Computed values

r2SCAN+rVV10 gives a surface Si atom (bonded to O and 2 C, and to O of the adsorbate; 1.3 Å below the adsorbate-free surface's top heavy atom) beside reacted CO2 (turned into C2H3O2 (with CH3 from the slab, on Si)) on α-cristobalite SiO2(101) slab terminated by 2.4 Me3SiO and 2.4 OH groups per nm² of surface (adsorption density 0.61 nm⁻²) (remark: one of several forms of this termination; other products may be lower) a bond length Si-O of 1.64 Å, a bond length Si-C of 1.85 Å and a bond length Si-O (to the adsorbate) of 1.71 Å.